DFT results

We ran r²SCAN+rVV10 on Fe(C₃H₆O)₂(SCN)₂ (#2) and found that its elastic modulus c44 is 3.4 GPa, its elastic modulus c55 is 5.4 GPa, its elastic modulus c66 is 4.2 GPa, its elastic modulus c14 is 0.9 GPa, its elastic modulus c15 is -2.1 GPa and its elastic modulus c16 is -2.4 GPa.